First-principles data

Calculations on the (11-20) surface of SrCuAs (P-6m2) (8.3 Å film) with DFT-HSE06 (remark: doubtful: this k-mesh is coarse for a metal) yield a VBM depth below vacuum of 3.6 eV.
Calculations on CuRh3Fe2 (#164) with DFT-r2SCAN yield a C13 of 129.1 GPa, a C33 of 387.8 GPa, a C44 of 73.28 GPa, a largest single-site spin moment (m_max) of 3.459 μB, a Hill-averaged Poisson ratio of 0.323 and a longitudinal wave speed cL in a polycrystal of 5.696 km/s.
With r2SCAN+rVV10, we obtain for neutral iridium on the nickel site (5-fold site) in IrNi3La2Ge4 (#99) (30-atom supercell) a density of states within about 0.4 eV of the Fermi energy of 0.629 states/eV per atom.
Calculations on an InPdPtLa(11-20) slab (#187) (9.2-Å-thick slab) with DFT-r2SCAN yield a γ_surf of 1.1 J/m².
Calculations on a W5Ta6Ti(001) slab (#71) (6.8-Å-thick slab) with DFT-PBEsol yield a density of states within about 0.2 eV of the Fermi energy of 1.048 states/eV per atom.
Calculations on a neutral vacancy on the germanium sublattice in AgBGeO4 (#82) (28-atom supercell) with TASK yield a net spin magnetization integrated over the cell of 4 μB and a largest single-site spin moment (m_max) of 0.536 μB.
With DFT-HSE06, we obtain for a RhCa2(111) slab (#225) (11.8-Å-thick slab) (remark: doubtful: it includes the strain energy of another functional's geometry) a γ_surf of 0.5 J/m².
With DFT-HSE06, we obtain for neutral hydrogen at an interstitial site in Sc8As3Te3Se (#166) (30-atom simulation cell, with respect to the elemental phases) (remark: doubtful: it includes the strain energy of another functional's geometry) a defect formation energy of -0.6 eV.
Calculations on Ag3Y3Cd4Mg2 (#44) with optB88-vdW yield a computed energy band gap of 0.0 eV.
Calculations on a neutral vacancy on the arsenic sublattice (site 8 of 8) in ordered Ga0.875Al0.125As (#8) (48-atom supercell) with DFT (LDA) (remark: doubtful) yield a net spin magnetization integrated over the cell of 0.320 μB and a largest single-site spin moment (m_max) of 0.066 μB.
With HISS, we obtain for an InCa3O(11-20) slab (#194) (13.7-Å-thick slab) a density of states within about 0.2 eV of the Fermi energy of 0.491 states/eV per atom.
With vdW-DF2, we obtain for a Co3V(111) slab (#221) (10.0-Å-thick slab) (remark: doubtful) a computed energy band gap of 0.0 eV.
Calculations on chromium replacing germanium in Cr3Si-type V3Ge (x_Cr = 25%) with OFR2 yield a density of states within about 0.4 eV of the Fermi energy of 1.062 states/eV per atom.
With DFT-HSE06, we obtain for Ag2IrF6 (P-31m) a largest single-site spin moment (m_max) of 0.774 μB.
With DFT-HSE06, we obtain for YAl3O6 (C2/c) a computed direct gap Eg,dir of 6.577 eV.
Calculations on an ordered Sn0.4Si0.2Ge0.4(110) slab (#12) (9.7-Å-thick slab) with vdW-DF-cx (remark: doubtful: it includes the strain energy of another functional's geometry) yield a γ_surf of 0.8 J/m².